First-principles data

isolated system of one neutral cobalt atom and one neutral silver atom, spin treatment: unrestricted, state: lowest found | scalar-relativistic r2SCAN | number of spin-up minus spin-down electrons with the atoms 1.6 Å apart: 2 | number of spin-up minus spin-down electrons with the atoms 1.8 Å apart: 2 | number of spin-up minus spin-down electrons with the atoms 2 Å apart: 2 | number of spin-up minus spin-down electrons with the atoms 2.2 Å apart: 2
isolated system of one neutral beryllium atom and one neutral iron atom, spin treatment: unrestricted, state: lowest found | scalar-relativistic Hartree-Fock (remark: unlike r2SCAN's) | number of spin-up minus spin-down electrons with the atoms 0.5 Å apart: 2 | number of spin-up minus spin-down electrons with the atoms 0.6 Å apart: 2 | number of spin-up minus spin-down electrons with the atoms 0.7 Å apart: 2 | number of spin-up minus spin-down electrons with the atoms 1.1 Å apart: 4 | number of spin-up minus spin-down electrons with the atoms 2 Å apart: 6